r2SCAN run on TaNbC2 (R3m), S substituting for C (S_C) (site 5 of 8), dopant: S, 12.5% finished: density of states within about 0.4 eV of the Fermi level = 0.335 states/eV per atom
MACE-MPA-0 (machine-learned potential) run on Ge2BiInTe5 (P3m1), Si substituting for In (Si_In), 1 out of 4 (remark: doubtful: it includes the strain energy of another functional's geometry) finished: substitution energy = 0.9 eV